Computed values

With transition-state theory on optB88-vdW//r2SCAN+rVV10, we obtain for the reaction C6H4N3* + H2 → benzotriazole + H* at a full inhibitor layer of benzotriazole (bound by benzotriazole → C6H4N3* + ½ H2; 5.0 per nm²) on clean TiN(100) (1.78 nm² cell, gas at 10 Pa) (remark: r2SCAN+rVV10 missed its lab check on layers' densities and losses) a Arrhenius activation energy of the reaction from the adsorbed state (250 °C) of 0.49 eV, a log10 of the rate constant of the reaction from the adsorbed state in s⁻¹ (250 °C) of 7.3, a log10 of the reverse rate constant in s⁻¹ (250 °C) of 9.4, a Arrhenius activation energy of desorption of the gaseous product (250 °C) of 1.88 eV, a log10 of the rate constant of desorption of the gaseous product in s⁻¹ (250 °C) of 1.0 and a log10 of the reaction probability per collision (250 °C) of -15.5.
With rev-vdW-DF2//r2SCAN+rVV10, we obtain for the reaction MoOCl3* + H2 → MoHOCl2* + HCl on amorphous WO3 with a surface OH density of 4.1 per nm², a proxy for native tungsten oxide, with the product of O-H* + MoOCl4 → O-MoOCl3* + HCl in place (1.46 nm² cell) (remark: not checked against measurements; one patch of a glass that a learned potential made; the precursor's own reaction is doubtful; the reference surface relaxed to a lower form) an activation barrier (from the adsorbed state) of 1.39 eV, a transition-state energy (relative to the separated reactants) of 1.28 eV, a reaction energy (from the separated reactants to the adsorbed products) of 0.83 eV, a reaction energy (from the separated reactants to the separated products) of 1.13 eV and a desorption energy of the gaseous product of 0.30 eV.
Calculations on the reaction C4H9S* + H* → BuSH at a full inhibitor layer of butanethiol (bound by BuSH + NH2* → C4H9S* + NH3; 3.8 per nm²) on (001)-oriented monoclinic HfO2 with an aminated surface of 3.8 NH2 bridges and 3.8 OH bridges per nm² (1.06 nm² cell) with transition-state theory on HSE06-D3(BJ)//r2SCAN+rVV10 (remark: r2SCAN+rVV10 missed its lab check on layers' densities and losses; a lower path may exist; the slab has a lower form) yield a log10 of the net rate per site in s⁻¹, ignoring competing reactions (150 °C) of -3.7, a log10 of the net rate per site in s⁻¹, ignoring competing reactions (250 °C) of 0.7, a log10 of the net rate per site in s⁻¹, ignoring competing reactions (350 °C) of 3.5 and a log10 of the net rate per site in s⁻¹, ignoring competing reactions (450 °C) of 5.4.
Calculations on dimethylbis(methylcyclopentadienyl)hafnium adsorbed on a full inhibitor layer of aniline (bound by aniline → C6H6N* + ½ H2; 1.9 per nm²), less one molecule per cell, on Ru(0001) (clean surface) (1.57 nm² cell, gas at 10 Pa) with transition-state theory on rev-vdW-DF2//r2SCAN+rVV10 (remark: not checked against measurements; with estimated vibrations) yield a log10 of the equilibrium fractional coverage by the intact molecule, ignoring reactions (250 °C) of 0.0.
Calculations on the reaction [C2H5O]* + Ru(tmm)(CO)3 → [C2H5O]Ru(tmm)(CO)2* + CO (Ru(tmm)(CO)3 = tricarbonyl(trimethylenemethane)ruthenium) at a full inhibitor layer of ethanol (bound by EtOH + OH* → C2H5O* + H2O; 4.5 per nm²) on hydroxylated monoclinic ZrO2(-111), with 4.5 bridging OH per nm² (1.33 nm² cell, gas at 10 Pa) with transition-state theory on ωB97M-V//r2SCAN+rVV10 (remark: not checked against measurements; an unconfirmed saddle; with estimated vibrations) yield a log10 of the net rate per site in s⁻¹, ignoring competing reactions (150 °C) of -20.3, a log10 of the net rate per site in s⁻¹, ignoring competing reactions (250 °C) of -16.6 and a log10 of the net rate per site in s⁻¹, ignoring competing reactions (350 °C) of -14.0.
With transition-state theory on HSE06-D3(BJ)//r2SCAN+rVV10, we obtain for the reaction Si-H* + MoO2Cl2 → Si-Cl* + MoHO2Cl on Si(110) surface with each topmost Si atom capped by one hydrogen atom (1.25 nm² cell, gas at 10 Pa) (remark: not checked against measurements) a log10 of the rate constant of desorption of the gaseous product in s⁻¹ (250 °C) of 12.4.
With rev-vdW-DF2//r2SCAN+rVV10, we obtain for tricarbonyl(trimethylenemethane)ruthenium adsorbed on a full inhibitor layer of butanethiol (bound by BuSH → C4H9S* + H*; 4.4 per nm²) on bare NiSi(010), in the setting Pnma, whose b is the shortest axis (1.13 nm² cell) (remark: not checked against measurements; the slab has a lower form) a molecular adsorption energy (negative if bound) of -0.49 eV.
With transition-state theory on HSE06-D3(BJ)//r2SCAN+rVV10, we obtain for the reaction MoOF3* + H2 → MoHF3(OH)* on amorphous MoO3 with 4.1 OH/nm² (native-oxide model for Mo) after O-H* + MoOF4 → O-MoOF3* + HF (1.46 nm² cell, gas at 10 Pa) (remark: not checked against measurements; from a constrained structure, not a true saddle; one patch of a glass that a learned potential made; the precursor's own reaction is doubtful; the product can fall back, so it assumes a further step that takes 1 s; with estimated vibrations) a log10 of the net rate per site in s⁻¹, ignoring competing reactions (150 °C) of -23.3, a log10 of the net rate per site in s⁻¹, ignoring competing reactions (250 °C) of -20.7, a log10 of the net rate per site in s⁻¹, ignoring competing reactions (350 °C) of -19.0 and a log10 of the net rate per site in s⁻¹, ignoring competing reactions (450 °C) of -17.8.